First-principles data

Calculations on Nb5S2 (I4/mmm, #139) with r2SCAN+rVV10 yield a net magnetization of 0.0 μ_B/atom.
Calculations on RuWO6 (P2, #3) with a learned potential, on a structure that the potential relaxed and DFT didn't yield an equilibrium volume V_0 from ML force field relaxation only (no DFT relaxation) of 11.94 Å^3/atom, an energy of formation ΔE_f from a machine-learned interatomic potential at the geometry optimized with that potential rather than DFT of -1.431 eV per atom and a ΔE_MLIP vs. competing phases (MLIP-relaxed, not DFT-relaxed) of 88 meV/atom.